Computed values

r2SCAN meta-GGA predicts that the (111) facet of orthorhombic Ni$_{2}$RhY$_{6}$ (Immm) (spin-unpolarized) (remark: perhaps lowered by a distortion) has a surface energy of 1.18 J/m².

r2SCAN meta-GGA gives the (112) surface of Nd3Pt8Ga3 (C2/m) a surface energy of 1.16 J/m².

r2SCAN meta-GGA gives monoclinic Ba$_{3}$Cl$_{8}$Pb (Pm) a magnetic moment of 0.00 μB per atom.

r2SCAN meta-GGA gives Ti4Sn (Imma) a largest atomic moment of 1.11 μB, a magnetisation of 0.00 T, a size of the spin polarisation at Fermi level of 0.00 % and a lead of parallel spins over the best other order of -15 meV per magnetic atom.